Calculated properties

formula  symmetry  theory  max. atomic moment [μ_B]  magnetization [T]  E(lowest non-FM order) − E(FM) [meV per magnetic atom]  experimental value
MnAlF5  Cmcm  r2SCAN+U  4.19  0.00  -1  MnAlF5 (phase not stated): ordered moment 4.05 μB (for Mn, 1.2 K)